Calculated properties

r2SCAN predicts that NiPd3Cu12 (P4/mmm) has a ⟨V_Bader⟩(Ni) of 11.6 Å^3, a ⟨V_Bader⟩(Pd) of 15.5 Å^3 and a ⟨V_Bader⟩(Cu) of 11.3 Å^3.
r2SCAN gives SrZn2Al6 (P4/mmm) a ⟨V_Bader⟩(Sr) of 18.6 Å^3, a ⟨V_Bader⟩(Zn) of 23.3 Å^3 and a ⟨V_Bader⟩(Al) of 16.8 Å^3.